Computed values

- monoclinic ZrO2 (space group P21/c), Hf on Zr's site next to interstitial H, charge +1: r2SCAN (remark: such values missed their lab check, which had only other elements) Zr 3d binding energy shift relative to defect-free bulk in the initial-state approximation (single atom 2.9 Å from the defect centre) 0.28 eV, zirconium 3d initial-state core-level shift (CLS) in binding energy with respect to the pristine crystal, for the one atom with the lower value among 2 inequivalent types 3.3 Å from the center of the defect 0.17 eV, Zr 3d BE shift vs. defect-free bulk in the initial-state approximation (single atom 3.3 Å from the defect centre, higher-valued of 2 environments at this distance) 0.35 eV